DFT results

## NbSnSe4, 2D form, +2% equibiaxial in-plane strain
PET-OMat-S (machine-learned potential) results
strain energy per atom: 6.449 meV atom⁻¹
avg. in-plane σ2D (tension > 0): 1.182 N/m

## Cs3MoO3H3 in R3, uniaxial [1-100] strain of +2%, laterally clamped
DFT-PBEsol results
strain energy per atom: 0.745 meV atom⁻¹
uniaxial stress (+ tensile, − compressive): 0.777 GPa

## RuGaCl6 in R-3, biaxial ε∥ = -1.5%, (0001) plane
CHGNet 0.3.0 (machine-learned potential) results
strain energy per atom: 0.956 meV atom⁻¹
half-trace of the in-plane stress tensor (compression negative): -0.398 GPa

## V3Se in I-42m, under uniaxial strain of +3% in the [001] direction
PET-MAD-S 1.6 (machine-learned potential) results
strain energy per atom: 7.439 meV atom⁻¹
uniaxial stress (+ tensile, − compressive): 5.721 GPa

## ZrIrCo4 in F-43m, under uniaxial strain of +1.5% in the [001] direction
DFT-PBEsol results
strain energy per atom: 1.888 meV atom⁻¹
uniaxial stress (+ tensile, − compressive): 3.373 GPa

## Ba2Si3O8 in P21, -0.75% biaxial strain in the (001) plane
DFT-PBEsol results
strain energy per atom: 0.543 meV atom⁻¹
half-trace of the in-plane stress tensor (compression negative): -0.756 GPa

## Sn5Pb4Si3 in P3m1, biaxial ε∥ = +3%, (11-20) plane
PET-OMat-S (machine-learned potential) results
strain energy per atom: 12.06 meV atom⁻¹
half-trace of the in-plane stress tensor (compression negative): 1.806 GPa

## La2Ni4ZnGa3 in P-4m2, under uniaxial strain of -2.4% in the [110] direction
MACE-MPA-0 (machine-learned potential) results
strain energy per atom: 0.798 meV atom⁻¹
uniaxial stress (+ tensile, − compressive): -0.608 GPa

## beta-SnSe, +3% biaxial (001) strain at constant perpendicular cell length
rVV10 results
strain energy per atom: 10.52 meV atom⁻¹
half-trace of the in-plane stress tensor (compression negative): 1.819 GPa

## In5SnSb2AsTe in P1, biaxial ε∥ = +2%, (001) plane
DFT-PBEsol results
strain energy per atom: 5.175 meV atom⁻¹
half-trace of the in-plane stress tensor (compression negative): 1.240 GPa

## YSc2In2N5 in R3m, under uniaxial strain of +1.5% in the [0001] direction
MACE-MPA-0 (machine-learned potential) results
strain energy per atom: 2.781 meV atom⁻¹
uniaxial stress (+ tensile, − compressive): 4.656 GPa

## CdGa4As4Se in R3m, under uniaxial strain of +2% in the [11-20] direction
CHGNet 0.3.0+D3(BJ) (machine-learned potential) results
strain energy per atom: 0.312 meV atom⁻¹
uniaxial stress (+ tensile, − compressive): 0.301 GPa

## Ag3Au3O4 in R-3m, under uniaxial strain of +3.6% in the [0001] direction
MACE-MPA-0 (machine-learned potential) results
strain energy per atom: 3.029 meV atom⁻¹
uniaxial stress (+ tensile, − compressive): 1.494 GPa

## Ba2LaTaO6 in R-3, -1% biaxial strain in the (11-20) plane
SevenNet-l3i5 (machine-learned potential) results
remark: doubtful: the cells may differ in a second way, such as a distortion that only some of them made, so their differences needn't come from the stated change
strain energy per atom: 1.246 meV atom⁻¹
half-trace of the in-plane stress tensor (compression negative): -1.707 GPa

## CaCu6As2 in P4/mmm, +1.12% shear strain between [110] and [001]
DFT-r2SCAN results
remark: doubtful: the k-mesh, or the interpolation on it, may be too coarse
strain energy per atom: 0.006 meV atom⁻¹
shear stress: 0.090 GPa

## PdSBr in C2/m, -1.5% biaxial strain in the (001) plane
rev-vdW-DF2 results
strain energy per atom: 2.700 meV atom⁻¹
half-trace of the in-plane stress tensor (compression negative): -1.214 GPa

## PdCo2Pt5Ni2 in P2/m, under uniaxial strain of -1% in the [100] direction
PET-OMat-S (machine-learned potential) results
strain energy per atom: 1.015 meV atom⁻¹
uniaxial stress (+ tensile, − compressive): -2.360 GPa

## In3Al2PSb4 in Cm, +3% shear strain between [010] and [001]
DFT-r2SCAN results
strain energy per atom: 2.157 meV atom⁻¹
shear stress: 0.755 GPa

## Sc5Ag4In in P4/mmm, biaxial ε∥ = +1.5%, (001) plane
SevenNet-l3i5 (machine-learned potential) results
strain energy per atom: 1.176 meV atom⁻¹
half-trace of the in-plane stress tensor (compression negative): 0.639 GPa

## SiSe2 in P-3m1, biaxial ε∥ = +0.75%, (0001) plane
DFT (LDA) results
strain energy per atom: 1.384 meV atom⁻¹
half-trace of the in-plane stress tensor (compression negative): 1.451 GPa

## MgAl10O16 in R3m, uniaxial [1-100] strain of +1.6%, laterally clamped
rigid-ion Morse (force field) results
strain energy per atom: 2.824 meV atom⁻¹
uniaxial stress (+ tensile, − compressive): 6.201 GPa

## monoclinic MgWO4, under uniaxial strain of -1% in the [010] direction
TM results
strain energy per atom: 0.664 meV atom⁻¹
uniaxial stress (+ tensile, − compressive): -1.728 GPa

## Ti6CoPt in I4/mmm, biaxial ε∥ = -2%, (001) plane
DFT-HSE06 results
strain energy per atom: 5.898 meV atom⁻¹
half-trace of the in-plane stress tensor (compression negative): -2.174 GPa

## Y5Cu4Ga in P4/mmm, under uniaxial strain of -1.2% in the [001] direction
DFT-PBEsol results
remark: doubtful
strain energy per atom: 1.018 meV atom⁻¹

## KReBr6 in R-3, -1% biaxial strain in the (0001) plane
PET-OMat-S (machine-learned potential) results
strain energy per atom: 0.324 meV atom⁻¹
half-trace of the in-plane stress tensor (compression negative): -0.150 GPa

## HRhS2 in Pmn21, -1.6% biaxial strain in the (010) plane
r2SCAN+rVV10 results
strain energy per atom: 4.878 meV atom⁻¹
half-trace of the in-plane stress tensor (compression negative): -3.092 GPa

## Li2CdSiTe4 in I-42m, under uniaxial strain of -1.5% in the [001] direction
PET-OMat-S (machine-learned potential) results
strain energy per atom: 0.592 meV atom⁻¹
uniaxial stress (+ tensile, − compressive): -0.404 GPa

## BaHfAsPO8 in Cm, +2.4% biaxial strain in the (100) plane, other dimensions held
DFT-PBEsol results
strain energy per atom: 8.922 meV atom⁻¹
half-trace of the in-plane stress tensor (compression negative): 4.059 GPa

## C4H10Cl2N10Zn in C2/c, +1.2% biaxial strain in the (001) plane
PET-MAD-S 1.6+D3(BJ) (machine-learned potential) results
strain energy per atom: 0.227 meV atom⁻¹
half-trace of the in-plane stress tensor (compression negative): 0.291 GPa

## TaNb3As2P2 in Cm, +2.25% biaxial (001) strain at constant perpendicular cell length
DFT-r2SCAN results
strain energy per atom: 20.30 meV atom⁻¹
half-trace of the in-plane stress tensor (compression negative): 8.504 GPa

## Ag5SbS4 in C2/m, under uniaxial strain of -1% in the [100] direction
DFT-r2SCAN results
strain energy per atom: 0.429 meV atom⁻¹
uniaxial stress (+ tensile, − compressive): -0.691 GPa

## RuTiTaO6 in P42nm, -1.5% biaxial (001) strain at constant perpendicular cell length
PET-OMat-S (machine-learned potential) results
strain energy per atom: 7.838 meV atom⁻¹
half-trace of the in-plane stress tensor (compression negative): -7.832 GPa